Calculated properties

Calculations on Li2Mg3Te4 (I-42m) (no spin) with r2SCAN+rVV10 yield a ρ_calc of 3.65 g/cm^3 and a cohesive energy (E_coh) of 3.06 eV/atom.

Calculations on Li₄Fe₃O₈ (C2) with r2SCAN+U yield a ρ_calc of 3.96 g/cm^3 and an energy relative to competing phases of 77 meV atom⁻¹.